DFT results

DFT (PBEsol) predicts that Cu2Zn3O5 (space group R3m) (on the lattice of Cd2Zn3O5) has a density of states within about 0.2 eV of the Fermi level of 0.650 states/eV per atom.
optB88-vdW gives CuInGe (space group F-43m) a density of states within about 0.2 eV of the Fermi level of 0.302 states/eV per atom and a mean Fermi velocity of 8.663 10⁵ m/s.
WC gives rhombohedral LaFeO3 (space group R-3c) a density of states within about 0.2 eV of the Fermi level of 0.620 states/eV per atom, a spin polarisation near the Fermi level of -48.32 % and a largest spin moment on one atom of 3.078 μB. Measurements on LaFeO3 (Pnma) find an ordered moment of 4.6 μB (for Fe).
r²SCAN+D3(BJ) predicts that NbPtS3Se (space group P3m1) has a density of states within about 0.2 eV of the Fermi level of 0.690 states/eV per atom.
DFT (PBEsol) gives Ag2MnPbTe4 (space group I-42m) a density of states within about 0.2 eV of the Fermi level of 0.438 states/eV per atom, a spin polarisation near the Fermi level of 40.67 % and a largest spin moment on one atom of 3.597 μB.
DFT-LDA gives titanium disulfide (space group P6_3mc) ((0001)-plane biaxial strain: +2.4%) a density of states within about 0.2 eV of the Fermi level of 0.248 states/eV per atom, an energy relative to the unstrained cell of 11.14 meV/atom and a mean in-plane stress, positive in tension of 4.111 GPa.
HSE06 hybrid DFT predicts that CuPdAg4 (space group Pmmm) (remark: doubtful) has a density of states within about 0.2 eV of the Fermi level of 0.210 states/eV per atom.
TM gives BaAu2Sn2 (space group P2_1/m) (remark: doubtful) a density of states within about 0.2 eV of the Fermi level of 0.488 states/eV per atom.
r²SCAN+SOC predicts that FrAgF5 (space group C2/m) (under biaxial strain of +2% in the (010) plane, other dimensions fixed) has a density of states within about 0.2 eV of the Fermi level of 0.075 states/eV per atom.
DFT (PBEsol) gives MoNiSi (space group Imma) (same cell size and shape as MoNiGa) a density of states within about 0.2 eV of the Fermi level of 0.687 states/eV per atom, a Drude plasma energy (mean over directions) of 3.190 eV and a resistivity times mean free path, ρλ (mean over directions) of 14.38 10⁻¹⁶ Ω m².
AM05 predicts that CaNi3ZnAl (space group P2/m) has a density of states within about 0.2 eV of the Fermi level of 0.561 states/eV per atom.
DFT-LDA predicts that TiGe (space group Pnma) has a density of states within about 0.2 eV of the Fermi level of 0.331 states/eV per atom.